Crystal & Case & Theory & Result \\
\hline
Al_W at the (103)[010] symmetric tilt grain boundary in C11b WSi₂ & most stable site, solute coverage of 1 atom per 1.00 nm² & DFT (r2SCAN) & shortest Al–Si interatomic distance involving the solute 2.63 angstrom; shortest Al–W interatomic distance involving the solute 3.14 angstrom; Al solute charge from Bader analysis 2.05 e; atomic volume of the Al solute (Voronoi) 14.2 Å^3 \\
Al substituting for Co at the Σ9 (221)[1-10] symmetric tilt grain boundary in fluorite CoSi2 & most stable site, one solute atom per 1.27 nm² & DFT (r2SCAN) & shortest Al–Si interatomic distance involving the solute 2.42 angstrom; shortest Al–Co interatomic distance involving the solute 2.42 angstrom; Al solute charge from Bader analysis 1.99 e; atomic volume of the Al solute (Voronoi) 14.2 Å^3 \\